## tetragonal AlInB₂Sb₄ (P-4m2), superlattice with 2/2 periodicity
PBE results
atomic volume: 25.2 Å³/atom